Relaxed structures from a DFT study of Zr(NMe2)4 adsorbed on hydroxylated β-Ga2O3(010), with 5.8 terminal OH and 5.8 bridging OH per nm²

They can include metastable forms and reference structures, such as a clean host or a free molecule. Learned potentials proposed many of the starting structures, and made any amorphous part.

A slab (C8Ga48H56N4O88Zr), relaxed in r2SCAN+rVV10 with the first 64 atoms held:
205
Lattice="11.595 0 0 -2.9132 11.8541 0 0 0 36" pbc="T T F"
H 0.086 2.013 5
H 5.877 2.017 5.003
H 3.481 5.823 5.08
H 9.279 5.826 5.08
H 0.776 6.104 5.14
H 6.575 6.106 5.142
H 3.143 9.469 5.338
H 8.938 9.467 5.337
O 2.661 6.245 5.365
O 8.458 6.245 5.366
O -0.102 5.953 5.536
O 5.697 5.956 5.538
O 2.764 10.25 5.752
O 8.56 10.249 5.751
O -0.211 1.915 5.909
O 5.583 1.913 5.912
H -0.789 7.461 6.334
H 5.008 7.463 6.335
H 4.661 0.448 6.402
H 10.461 0.448 6.402
H -1.98 11.414 6.382
H 3.818 11.414 6.382
H 4.384 3.201 6.571
H 10.173 3.206 6.567
Ga 0.117 4.928 7.009
Ga 5.914 4.929 7.009
Ga 2.827 6.977 6.999
Ga 8.624 6.977 7
O 1.466 0.061 7.066
O 7.263 0.061 7.067
O -1.32 7.886 7.054
O 4.476 7.888 7.054
O 1.3 11.826 7.138
O 7.098 11.827 7.137
O 1.547 3.789 7.156
O 7.344 3.789 7.156
O 4.306 3.982 7.152
O 10.102 3.982 7.155
O 1.374 8.075 7.207
O 7.172 8.075 7.207
Ga 1.709 9.922 7.244
Ga 7.506 9.922 7.244
Ga 1.116 1.959 7.26
Ga 6.912 1.959 7.261
Ga 2.921 4.041 8.534
Ga 8.717 4.042 8.535
Ga 4.236 1.048 8.644
Ga 10.034 1.049 8.644
O 2.686 2.036 8.598
O 8.483 2.036 8.598
O 0.06 5.902 8.586
O 5.857 5.903 8.587
O 2.857 5.961 8.554
O 8.654 5.961 8.554
Ga -0.029 7.827 8.558
Ga 5.768 7.827 8.558
O 0.17 9.835 8.603
O 5.967 9.835 8.604
Ga -1.381 10.825 8.586
Ga 4.416 10.825 8.587
O 2.834 9.941 8.747
O 8.632 9.941 8.747
O 0.025 1.931 8.768
O 5.823 1.93 8.769
O 4.151 3.979 10.044
O 9.949 3.977 10.046
O -1.29 7.881 10.037
O 1.542 3.849 10.127
O 7.337 3.85 10.13
Ga -0.036 4.837 10.067
Ga 5.761 4.845 10.07
Ga 2.911 7.008 10.07
Ga 8.69 7.014 10.066
O 4.516 7.885 10.069
O 1.337 8.014 10.14
O 4.28 0.045 10.188
O 10.066 0.041 10.183
Ga 1.33 1.866 10.213
Ga 7.127 1.869 10.218
O 7.125 8.018 10.151
Ga 1.554 9.992 10.212
Ga 7.343 9.982 10.214
O -1.399 11.81 10.155
O 4.392 11.812 10.162
O 2.771 2.053 11.643
Ga 2.978 4.044 11.554
Ga 8.777 4.049 11.554
O 0.063 5.901 11.568
O 5.849 5.908 11.568
O 2.835 5.969 11.59
O 8.622 5.965 11.581
Ga -0.114 7.814 11.554
Ga 5.656 7.822 11.646
O 0.096 9.798 11.646
Ga 4.35 1.068 11.727
Ga 10.143 1.063 11.721
O 0.163 1.919 11.726
O 5.967 1.923 11.74
O 8.568 2.063 11.655
O 5.885 9.803 11.665
O 8.498 9.942 11.748
Ga -1.483 10.804 11.705
Ga 4.32 10.819 11.723
O 2.713 9.934 11.754
O 4.283 3.972 12.983
O 10.084 4.007 12.994
O -1.391 7.845 13.007
O 1.627 3.887 13.141
Ga 0.084 4.885 13.083
Ga 5.855 4.895 13.076
Ga 2.862 6.974 13.127
Ga 8.606 6.979 13.112
O 10.048 0.042 13.248
Ga 1.406 1.896 13.23
Ga 7.2 1.909 13.25
O 7.423 3.92 13.16
O 4.457 7.83 13.152
O 1.282 7.949 13.186
O 7.059 7.947 13.208
Ga 1.436 9.963 13.221
Ga 7.213 9.955 13.231
O -1.426 11.835 13.245
O 4.275 0.038 13.253
O 4.349 11.84 13.274
Ga 3.207 3.96 14.505
Ga 8.989 4.004 14.497
Ga -0.276 7.848 14.512
O 0.025 1.981 14.623
O 2.767 2.144 14.628
O 8.559 2.176 14.632
O 2.767 5.82 14.618
O 0.078 5.938 14.607
O 5.771 5.879 14.626
O 8.634 5.896 14.644
O 0.037 9.704 14.565
O 5.836 9.716 14.604
O 5.811 1.982 14.651
O 8.539 9.947 14.699
Ga 4.209 1.033 14.815
Ga 10.006 1.054 14.795
Ga 5.64 7.82 14.819
O 2.717 9.948 14.776
Ga -1.398 10.818 14.79
Ga 4.409 10.82 14.819
H -0.019 2.754 15.212
H 5.803 2.723 15.28
H 5.311 5.271 15.275
H -0.388 5.468 15.337
H 3.215 6.353 15.314
H 9.165 6.394 15.324
H 8.013 10.326 15.434
H 3.285 8.514 15.542
H 2.182 10.425 15.468
O 4.471 4.037 15.903
O 10.288 4.059 15.875
O 3.898 7.815 15.864
O -1.344 7.532 15.998
O 10.21 0.112 16.32
O 1.51 11.846 16.282
H -1.601 8.316 16.491
O -1.24 11.499 16.451
O 4.539 11.517 16.482
H 1.525 7.673 16.576
H 0.869 0.103 16.725
H 4.21 4.54 16.707
H 8.148 8.774 16.72
H 0.627 11.698 16.671
H 6.41 11.839 16.701
H 6.617 0.06 16.76
H 9.976 3.937 16.775
N 6.345 7.665 16.754
H 6.486 5.541 16.906
H 8.037 6.387 17.033
H 0.933 9.289 17.008
H 6.693 9.733 17.017
C 7.175 8.78 17.22
C 6.969 6.445 17.273
C 1.302 8.339 17.418
H 1.841 5.741 17.459
H 2.321 4.078 17.826
Zr 4.283 7.581 17.979
H 0.467 7.879 17.966
C 2.395 5.123 18.168
N 3.793 5.543 18.257
N 2.457 8.52 18.273
H 7.353 8.701 18.295
H 6.915 6.446 18.377
H 4.494 3.6 18.734
H 5.136 10.45 18.77
H 1.909 10.473 18.888
C 4.523 4.627 19.126
H 1.884 5.187 19.138
H 5.572 4.913 19.211
C 2.112 9.477 19.311
N 5.172 8.51 19.576
C 5.463 9.924 19.672
H 1.201 9.163 19.841
H 6.537 10.117 19.807
H 2.913 9.563 20.04
H 4.095 4.598 20.139
H 4.944 10.377 20.53
H 5.273 6.735 20.703
C 5.547 7.793 20.774
H 6.631 7.843 20.961
H 5.044 8.2 21.663

A slab (C8Ga48H56N4O88Zr), relaxed in r2SCAN+rVV10 with the first 64 atoms held:
205
Lattice="11.595 0 0 -2.9132 11.8541 0 0 0 36" pbc="T T F"
H 0.086 2.013 5
H 5.877 2.017 5.003
H 3.481 5.823 5.08
H 9.279 5.826 5.08
H 0.776 6.104 5.14
H 6.575 6.106 5.142
H 3.143 9.469 5.338
H 8.938 9.467 5.337
O 2.661 6.245 5.365
O 8.458 6.245 5.366
O -0.102 5.953 5.536
O 5.697 5.956 5.538
O 2.764 10.25 5.752
O 8.56 10.249 5.751
O -0.211 1.915 5.909
O 5.583 1.913 5.912
H -0.789 7.461 6.334
H 5.008 7.463 6.335
H 4.661 0.448 6.402
H 10.461 0.448 6.402
H -1.98 11.414 6.382
H 3.818 11.414 6.382
H 4.384 3.201 6.571
H 10.173 3.206 6.567
Ga 0.117 4.928 7.009
Ga 5.914 4.929 7.009
Ga 2.827 6.977 6.999
Ga 8.624 6.977 7
O 1.466 0.061 7.066
O 7.263 0.061 7.067
O -1.32 7.886 7.054
O 4.476 7.888 7.054
O 1.3 11.826 7.138
O 7.098 11.827 7.137
O 1.547 3.789 7.156
O 7.344 3.789 7.156
O 4.306 3.982 7.152
O 10.102 3.982 7.155
O 1.374 8.075 7.207
O 7.172 8.075 7.207
Ga 1.709 9.922 7.244
Ga 7.506 9.922 7.244
Ga 1.116 1.959 7.26
Ga 6.912 1.959 7.261
Ga 2.921 4.041 8.534
Ga 8.717 4.042 8.535
Ga 4.236 1.048 8.644
Ga 10.034 1.049 8.644
O 2.686 2.036 8.598
O 8.483 2.036 8.598
O 0.06 5.902 8.586
O 5.857 5.903 8.587
O 2.857 5.961 8.554
O 8.654 5.961 8.554
Ga -0.029 7.827 8.558
Ga 5.768 7.827 8.558
O 0.17 9.835 8.603
O 5.967 9.835 8.604
Ga -1.381 10.825 8.586
Ga 4.416 10.825 8.587
O 2.834 9.941 8.747
O 8.632 9.941 8.747
O 0.025 1.931 8.768
O 5.823 1.93 8.769
O 4.152 3.98 10.041
O -1.286 7.877 10.043
O 1.54 3.852 10.123
O 7.34 3.853 10.135
O 9.951 3.984 10.05
Ga 5.763 4.846 10.073
Ga -0.035 4.851 10.082
Ga 2.914 7.014 10.063
Ga 8.691 7.012 10.065
O 4.519 7.889 10.069
O 1.336 8.013 10.144
O 7.125 8.015 10.147
O 4.281 0.044 10.187
O 10.065 0.037 10.18
Ga 1.328 1.868 10.206
Ga 7.126 1.874 10.219
Ga 1.554 9.989 10.215
Ga 7.34 9.978 10.211
O -1.402 11.812 10.151
O 4.39 11.815 10.159
Ga 2.974 4.052 11.545
O 2.77 2.049 11.631
Ga 8.787 4.053 11.567
O 0.06 5.898 11.598
O 5.85 5.907 11.573
O 2.836 5.976 11.579
O 8.628 5.971 11.584
Ga -0.113 7.811 11.565
Ga 5.657 7.822 11.649
O 0.101 9.796 11.648
Ga 4.355 1.071 11.722
Ga 10.135 1.054 11.717
O 0.151 1.921 11.722
O 5.97 1.927 11.742
O 8.569 2.064 11.653
O 5.882 9.808 11.66
O 8.495 9.933 11.745
Ga -1.483 10.79 11.69
Ga 4.315 10.819 11.718
O 2.711 9.932 11.762
O 4.286 3.965 12.97
O 10.079 3.991 13.016
O -1.385 7.873 13.02
O 1.627 3.884 13.112
Ga 0.075 4.873 13.124
Ga 5.853 4.899 13.086
Ga 2.855 6.981 13.115
Ga 8.609 7.012 13.097
O 4.448 7.835 13.149
O 10.064 0.034 13.249
Ga 1.412 1.893 13.189
O 7.419 3.918 13.18
O 1.277 7.958 13.209
O 7.047 7.956 13.192
Ga 7.203 9.942 13.229
Ga 1.435 9.971 13.235
O -1.42 11.825 13.221
O 4.282 0.044 13.251
Ga 7.216 1.914 13.251
O 4.354 11.847 13.261
Ga 3.19 3.96 14.479
Ga 8.975 4.024 14.53
Ga -0.277 7.85 14.535
O 2.756 2.139 14.608
O 8.607 2.17 14.615
O 2.745 5.809 14.576
O 0.039 5.923 14.649
O 5.756 5.889 14.636
O 8.619 5.935 14.608
O 0.042 9.723 14.591
O 5.816 9.713 14.601
O 0.089 2.01 14.681
O 5.834 1.974 14.669
O 8.534 9.908 14.715
Ga 4.214 1.052 14.802
Ga 10.051 1.064 14.783
Ga 5.589 7.821 14.832
O 2.719 9.973 14.804
Ga -1.413 10.814 14.767
Ga 4.409 10.844 14.813
H 5.792 2.739 15.269
H 5.293 5.274 15.282
H 3.167 6.351 15.287
H 9.104 6.387 15.336
H 0.65 1.745 15.431
H -0.476 5.463 15.362
H 7.996 10.303 15.433
H 2.179 10.445 15.491
H 3.259 8.492 15.595
O 4.459 4.028 15.869
O 3.843 7.748 15.859
O 9.98 4.316 16.056
O -1.278 7.604 16.067
O 4.373 0.034 16.289
O 10.277 0.132 16.32
O -1.384 11.735 16.33
O 4.621 11.618 16.43
H 10.306 3.522 16.487
H -1.553 8.421 16.492
H 6.97 5.687 16.608
H 9.387 0.008 16.699
H 6.77 0.291 16.688
H 4.141 4.526 16.662
H -2.275 11.772 16.714
H 0.579 11.778 16.685
N 6.264 7.673 16.808
H 1.635 5.881 16.892
H 7.806 9.13 16.985
H 6.155 9.772 17.003
H 8.211 6.84 17.1
H 1.922 4.175 17.243
C 7.156 6.571 17.213
H 1.398 7.942 17.206
C 6.782 8.946 17.333
H 1.207 9.693 17.333
C 2.01 5.197 17.653
C 1.514 8.794 17.883
N 3.389 5.495 18.025
Zr 4.251 7.432 17.994
H 7.004 6.301 18.264
N 2.872 8.898 18.379
H 6.812 8.96 18.424
H 1.332 5.248 18.517
H 3.828 3.496 18.582
H 0.789 8.646 18.699
H 2.817 10.982 18.685
C 3.849 4.511 19.005
C 3.047 10.056 19.229
H 4.874 4.725 19.314
H 4.079 10.12 19.581
N 5.297 7.448 19.793
H 7.391 7.689 19.808
H 3.213 4.503 19.901
H 2.386 10.016 20.109
H 3.254 7.113 20.297
C 6.551 7.589 20.493
C 4.234 7.241 20.775
H 6.75 6.713 21.129
H 6.549 8.468 21.155
H 4.417 6.343 21.381
H 4.14 8.1 21.456

A slab (C8Ga48H56N4O88Zr), relaxed in r2SCAN+rVV10 with the first 64 atoms held:
205
Lattice="11.595 0 0 -2.9132 11.8541 0 0 0 36" pbc="T T F"
H 0.086 2.013 5
H 5.877 2.017 5.003
H 3.481 5.823 5.08
H 9.279 5.826 5.08
H 0.776 6.104 5.14
H 6.575 6.106 5.142
H 3.143 9.469 5.338
H 8.938 9.467 5.337
O 2.661 6.245 5.365
O 8.458 6.245 5.366
O -0.102 5.953 5.536
O 5.697 5.956 5.538
O 2.764 10.25 5.752
O 8.56 10.249 5.751
O -0.211 1.915 5.909
O 5.583 1.913 5.912
H -0.789 7.461 6.334
H 5.008 7.463 6.335
H 4.661 0.448 6.402
H 10.461 0.448 6.402
H -1.98 11.414 6.382
H 3.818 11.414 6.382
H 4.384 3.201 6.571
H 10.173 3.206 6.567
Ga 0.117 4.928 7.009
Ga 5.914 4.929 7.009
Ga 2.827 6.977 6.999
Ga 8.624 6.977 7
O 1.466 0.061 7.066
O 7.263 0.061 7.067
O -1.32 7.886 7.054
O 4.476 7.888 7.054
O 1.3 11.826 7.138
O 7.098 11.827 7.137
O 1.547 3.789 7.156
O 7.344 3.789 7.156
O 4.306 3.982 7.152
O 10.102 3.982 7.155
O 1.374 8.075 7.207
O 7.172 8.075 7.207
Ga 1.709 9.922 7.244
Ga 7.506 9.922 7.244
Ga 1.116 1.959 7.26
Ga 6.912 1.959 7.261
Ga 2.921 4.041 8.534
Ga 8.717 4.042 8.535
Ga 4.236 1.048 8.644
Ga 10.034 1.049 8.644
O 2.686 2.036 8.598
O 8.483 2.036 8.598
O 0.06 5.902 8.586
O 5.857 5.903 8.587
O 2.857 5.961 8.554
O 8.654 5.961 8.554
Ga -0.029 7.827 8.558
Ga 5.768 7.827 8.558
O 0.17 9.835 8.603
O 5.967 9.835 8.604
Ga -1.381 10.825 8.586
Ga 4.416 10.825 8.587
O 2.834 9.941 8.747
O 8.632 9.941 8.747
O 0.025 1.931 8.768
O 5.823 1.93 8.769
O -1.291 7.878 10.041
O 4.505 7.88 10.039
O 1.548 3.847 10.144
O 7.333 3.857 10.133
O 4.14 3.981 10.082
O 9.944 3.986 10.05
Ga -0.027 4.833 10.072
Ga 5.749 4.846 10.081
Ga 2.901 6.993 10.074
Ga 8.696 7.006 10.066
O 1.33 8.002 10.136
O 7.126 8.013 10.134
O -1.393 11.822 10.149
O 4.388 11.824 10.148
O 4.282 0.043 10.185
O 10.07 0.053 10.187
Ga 1.333 1.884 10.218
Ga 7.124 1.88 10.213
Ga 1.545 9.982 10.205
Ga 7.346 9.996 10.206
O 8.568 2.07 11.644
Ga 8.769 4.064 11.558
O 0.041 5.881 11.586
O 5.819 5.893 11.596
O 2.823 5.96 11.596
O 8.595 5.976 11.589
Ga -0.122 7.796 11.565
Ga 5.677 7.817 11.56
O 0.099 9.79 11.638
O 5.896 9.813 11.63
Ga 4.357 1.054 11.726
Ga 10.157 1.083 11.72
O 0.183 1.927 11.745
O 5.957 1.947 11.748
O 2.786 2.051 11.664
Ga 3.006 4.043 11.655
O 2.71 9.922 11.73
O 8.514 9.949 11.73
Ga -1.466 10.809 11.694
Ga 4.317 10.798 11.682
O 10.044 4.012 13.012
O -1.406 7.857 13.02
O 4.387 7.907 13.007
Ga 0.069 4.837 13.097
Ga 5.802 4.878 13.127
Ga 2.825 6.968 13.123
Ga 8.589 6.994 13.119
O 7.043 7.994 13.134
O 4.309 0.011 13.241
O 10.08 0.05 13.243
Ga 1.474 1.893 13.238
Ga 7.226 1.901 13.212
O 1.634 3.894 13.207
O 7.391 3.915 13.188
O 4.218 4.005 13.157
O 1.247 7.93 13.158
Ga 1.445 9.935 13.212
Ga 7.246 9.986 13.205
O -1.399 11.814 13.246
O 4.375 11.825 13.216
Ga 8.936 4.019 14.514
Ga -0.276 7.823 14.521
Ga 5.518 7.894 14.507
O 0.049 1.991 14.584
O 2.843 2.111 14.635
O 8.588 2.149 14.583
O 0.083 5.907 14.618
O 5.945 6.032 14.58
O 0.063 9.684 14.583
O 5.857 9.743 14.605
O 8.626 5.948 14.653
O 2.932 5.98 14.674
O 2.761 9.861 14.736
O 8.545 9.882 14.712
Ga 4.26 0.996 14.806
Ga 10.039 1.064 14.794
O 5.923 1.914 14.766
Ga 3.083 4.02 14.835
Ga -1.393 10.781 14.78
Ga 4.385 10.813 14.757
H -0.446 5.444 15.314
H 5.528 5.536 15.323
H 9.168 6.423 15.338
H 3.455 6.531 15.324
H 0.377 2.342 15.422
H 2.204 10.282 15.435
H 8.01 10.264 15.44
H 6.49 1.513 15.465
H 5.39 3.411 15.577
O 4.788 4.119 15.885
O 10.1 4.131 15.963
O -1.288 7.527 16.049
O 4.497 7.585 16.038
O 10.253 0.065 16.291
O 1.512 11.78 16.269
O 4.388 11.826 16.273
H 4.071 8.369 16.398
O -1.284 11.5 16.433
H -1.627 8.324 16.467
H 0.626 11.597 16.63
H 3.546 11.731 16.745
H 6.48 11.795 16.719
H 1.581 2.075 16.837
H 0.32 3.373 16.774
N 2.341 4.036 16.754
H 7.08 4.237 16.781
H 9.681 4.403 16.785
H -2.158 11.763 16.754
H 7.868 2.645 16.945
H 1.06 5.756 16.931
H 2.776 6.076 17.122
C 1.308 3.082 17.157
C 1.994 5.338 17.324
C 7.311 3.426 17.483
N 6.114 2.905 18.11
Zr 4.331 4.005 18.061
H 1.214 3.065 18.248
H 8.006 3.848 18.235
H 3.309 1.191 18.27
H 1.873 5.253 18.419
H 7.108 1.109 18.61
H 3.371 7.146 18.699
H 4.997 7.808 18.887
C 6.494 1.894 19.075
N 4.874 5.711 19.092
C 4.304 7.033 19.246
C 3.059 1.497 19.291
H 1.984 1.318 19.437
H 5.618 1.429 19.521
N 3.424 2.878 19.523
H 6.847 6.355 19.541
H 7.103 2.32 19.893
H 6.528 4.637 19.856
C 6.091 5.635 19.89
H 3.591 0.82 19.975
H 4.097 7.247 20.306
C 3.166 3.264 20.895
H 5.882 5.874 20.943
H 2.1 3.158 21.148
H 3.456 4.302 21.062
H 3.726 2.632 21.602

A slab (C8Ga48H56N4O88Zr), relaxed in r2SCAN+rVV10 with the first 64 atoms held:
205
Lattice="11.595 0 0 -2.9132 11.8541 0 0 0 36" pbc="T T F"
H 0.086 2.013 5
H 5.877 2.017 5.003
H 3.481 5.823 5.08
H 9.279 5.826 5.08
H 0.776 6.104 5.14
H 6.575 6.106 5.142
H 3.143 9.469 5.338
H 8.938 9.467 5.337
O 2.661 6.245 5.365
O 8.458 6.245 5.366
O -0.102 5.953 5.536
O 5.697 5.956 5.538
O 2.764 10.25 5.752
O 8.56 10.249 5.751
O -0.211 1.915 5.909
O 5.583 1.913 5.912
H -0.789 7.461 6.334
H 5.008 7.463 6.335
H 4.661 0.448 6.402
H 10.461 0.448 6.402
H -1.98 11.414 6.382
H 3.818 11.414 6.382
H 4.384 3.201 6.571
H 10.173 3.206 6.567
Ga 0.117 4.928 7.009
Ga 5.914 4.929 7.009
Ga 2.827 6.977 6.999
Ga 8.624 6.977 7
O 1.466 0.061 7.066
O 7.263 0.061 7.067
O -1.32 7.886 7.054
O 4.476 7.888 7.054
O 1.3 11.826 7.138
O 7.098 11.827 7.137
O 1.547 3.789 7.156
O 7.344 3.789 7.156
O 4.306 3.982 7.152
O 10.102 3.982 7.155
O 1.374 8.075 7.207
O 7.172 8.075 7.207
Ga 1.709 9.922 7.244
Ga 7.506 9.922 7.244
Ga 1.116 1.959 7.26
Ga 6.912 1.959 7.261
Ga 2.921 4.041 8.534
Ga 8.717 4.042 8.535
Ga 4.236 1.048 8.644
Ga 10.034 1.049 8.644
O 2.686 2.036 8.598
O 8.483 2.036 8.598
O 0.06 5.902 8.586
O 5.857 5.903 8.587
O 2.857 5.961 8.554
O 8.654 5.961 8.554
Ga -0.029 7.827 8.558
Ga 5.768 7.827 8.558
O 0.17 9.835 8.603
O 5.967 9.835 8.604
Ga -1.381 10.825 8.586
Ga 4.416 10.825 8.587
O 2.834 9.941 8.747
O 8.632 9.941 8.747
O 0.025 1.931 8.768
O 5.823 1.93 8.769
O 4.156 3.974 10.036
O -1.295 7.879 10.04
O 4.501 7.893 10.035
O 1.541 3.844 10.133
O 7.336 3.847 10.139
O 9.946 3.98 10.051
Ga -0.035 4.838 10.07
Ga 5.762 4.847 10.085
Ga 2.899 7.011 10.062
Ga 8.69 7.004 10.071
O 1.329 8.017 10.143
O 7.128 8.021 10.131
O 4.275 0.044 10.187
O 10.07 0.051 10.188
Ga 1.327 1.869 10.218
Ga 7.126 1.869 10.223
Ga 1.55 9.992 10.213
Ga 7.347 9.996 10.211
O -1.397 11.815 10.156
O 4.394 11.814 10.16
Ga 3.001 4.037 11.552
Ga 8.772 4.044 11.565
O 0.053 5.903 11.574
O 5.846 5.92 11.573
O 2.812 5.954 11.567
O 8.619 5.961 11.59
Ga -0.134 7.818 11.563
Ga 5.671 7.828 11.559
Ga 4.355 1.055 11.732
Ga 10.145 1.061 11.735
O 0.171 1.913 11.744
O 2.78 2.051 11.658
O 8.57 2.062 11.67
O 0.091 9.796 11.653
O 5.885 9.81 11.65
O 8.508 9.953 11.742
Ga -1.475 10.818 11.712
Ga 4.317 10.822 11.721
O 5.975 1.9 11.752
O 2.706 9.944 11.753
O 4.322 4.018 12.961
O 10.084 4.011 13.006
O -1.409 7.845 13.028
O 4.36 7.873 13.014
Ga 0.087 4.88 13.086
Ga 2.801 6.941 13.104
Ga 8.595 6.963 13.13
O 7.059 7.965 13.111
O 1.644 3.9 13.155
O 7.419 3.929 13.189
Ga 5.88 4.992 13.165
O 1.255 7.942 13.178
Ga 7.239 9.946 13.227
Ga 1.448 9.951 13.236
O 4.274 0.019 13.255
O 10.057 0.023 13.259
Ga 1.418 1.901 13.251
Ga 7.19 1.909 13.274
O -1.43 11.829 13.269
O 4.362 11.822 13.286
Ga 3.261 3.97 14.487
Ga 8.98 4.005 14.505
Ga -0.284 7.84 14.528
Ga 5.509 7.779 14.507
O 0.03 1.978 14.64
O 2.793 2.159 14.632
O 8.577 2.167 14.637
O 0.099 5.934 14.617
O 2.818 5.856 14.641
O 5.845 9.633 14.611
O 0.05 9.692 14.585
O 5.826 1.956 14.689
O 8.658 5.911 14.681
O 5.841 5.987 14.679
O 8.54 9.883 14.735
Ga 4.216 1.016 14.813
Ga 10.014 1.039 14.808
O 2.754 9.891 14.796
Ga -1.403 10.79 14.801
Ga 4.434 10.785 14.82
H -0.034 2.763 15.213
H 5.674 2.784 15.2
H -0.379 5.454 15.335
H 3.374 6.352 15.29
H 9.196 6.4 15.362
H 8.009 10.31 15.449
H 2.221 10.363 15.489
H 5.094 4.82 15.578
H 3.53 8.44 15.757
O 4.541 4.04 15.863
O 10.295 4.053 15.877
O 4.165 7.728 15.976
O -1.29 7.534 16.062
O 10.254 0.019 16.282
O 1.475 11.828 16.278
O 4.624 11.566 16.433
H 7.504 8.052 16.461
H -1.658 8.331 16.454
O -1.262 11.478 16.462
H 6.803 0.303 16.633
H 0.581 11.693 16.647
H 0.832 0.063 16.726
H 6.454 11.714 16.658
H 9.98 3.973 16.78
H 6.517 6.692 16.995
H 4.174 5.078 17.218
H 1.545 7.794 17.175
H 1.026 9.479 17.172
C 7.099 7.554 17.36
H 1.938 5.652 17.48
C 1.475 8.695 17.797
H 7.96 7.143 17.912
H 7.544 10.137 17.993
N 3.941 5.511 18.133
N 6.296 8.442 18.165
C 2.501 5.243 18.32
Zr 4.368 7.813 18.254
N 2.775 9.081 18.305
H 2.314 4.165 18.37
H 2.421 11.155 18.42
H 0.758 8.475 18.604
C 7.047 9.523 18.754
H 4.625 3.674 18.936
H 5.791 5.011 19.022
C 4.736 4.748 19.115
C 2.744 10.32 19.052
H 2.151 5.705 19.246
H 6.384 10.173 19.329
H 7.826 9.146 19.436
H 3.74 10.552 19.438
H 2.057 10.255 19.91
H 4.406 4.995 20.122
N 4.404 7.644 20.343
H 6.473 7.329 20.521
H 2.34 7.922 20.617
C 5.578 7.366 21.145
C 3.233 7.676 21.194
H 5.498 6.407 21.684
H 3.06 6.709 21.696
H 5.731 8.14 21.913
H 3.335 8.426 21.995
